Q: What does mTASK give for Ga2Ca2O5 (space group Ima2)?
A: The calculated largest energy gap near the Fermi level is 4.172 eV and the calculated electronic gap between occupied and empty levels is 4.172 eV.

Q: What does r²SCAN give for Sb replacing Cu (SbCu) in InCuTe2 (space group I-42d) (1/8 substitution)?
A: The average distance from the dopant site to its 4 nearest neighbors is 3.018 Å and the lattice volume change on a per-atom basis is 4.718 %.

Q: What does r²SCAN give for AlInSb2 (space group R3m)?
A: The a-axis length is 4.500 Å and the lattice constant c is 22.07 Å.

Q: What does r²SCAN give for AgCu7 (space group P4/mmm)?
A: The a-axis length is 2.618 Å, the lattice constant c is 14.25 Å, the theoretical density is 9.397 g/cm³, the average nearest-neighbor distance is 2.524 Å and the shortest nearest-neighbor distance is 2.510 Å.

Task: estimate the PBEsol result for the (001) surface of CaRhP (space group P213) (6.1 Å film).
Answer: specific surface energy 1.4 J m⁻²

Q: What does r²SCAN give for Rb replacing Cs (RbCs) in CoK2CsO2 (space group I4/mmm) (1/5 substitution)?
A: The net spin magnetization integrated over the cell is 10 μB and the highest spin moment of any atom is 1.756 μB.

Task: estimate the r2SCAN+rVV10 result for a neutral Fe-site vacancy (VFe) in Sn6Fe6Ti (space group P6/mmm) (periodic cell with 39 atoms) (remark: not the ground state).
Answer: density of states N(E) averaged over approximately EF ± 0.4 eV 0.474 states/eV per atom, degree of spin polarisation around EF -23.96 %, net spin magnetization integrated over the cell 43.62 μB and highest spin moment of any atom 2.795 μB

Q: What does rev-vdW-DF2 give for SnBr2 (space group P-3m1)?
A: The average volume per atom is 34 Å^3/atom.

Task: estimate the HSE06 result for a neutral Ca self-interstitial (Ca_i) in Al3InAu4Ca2 (space group P-4m2) (periodic cell with 30 atoms).
Answer: density of states N(E) averaged over approximately EF ± 0.4 eV 0.346 states/eV per atom

Q: What does AM05 give for Cd4Zn2S5Se (space group P1)?
A: The average volume per atom is 24 Å^3/atom.

Task: estimate the r²SCAN result for Al replacing Pb (AlPb) (site 1 of 2) in SnPb2MgTe4 (space group P2/m) (1/8 substitution).
Answer: a-axis length 7.741 Å, b 4.453 Å, lattice constant c 7.741 Å, average distance from the dopant site to its 6 nearest neighbors 2.993 Å and lattice volume change on a per-atom basis -2.125 %

Q: What does r²SCAN give for Sc replacing Ca (ScCa) (12-fold site) in Pd9Ca3B2Ge (space group P-3) (1/9 substitution)?
A: The density of states N(E) averaged over approximately EF ± 0.4 eV is 0.323 states/eV per atom.

Task: estimate the HSE06 result for ZnAg14Au (space group Amm2).
Answer: density of states N(E) averaged over approximately EF ± 0.4 eV 0.216 states/eV per atom

Q: What does r2SCAN+D3(BJ) give for PdPtS4 (space group C2/m)?
A: The E_form is -0.4 eV/atom.

Task: estimate the HSE06 result for KBr3 (11-20) (space group R-3m) (thickness t = 10.6 Å).
Answer: calculated smallest valence-to-conduction band gap at the same k-point 3.156 eV

Task: estimate the WC result for IrBaCsH6 (110) (space group F-43m) (thickness t = 11.7 Å) (remark: doubtful: it includes the strain energy of another functional's geometry).
Answer: specific surface energy 0.2 J m⁻²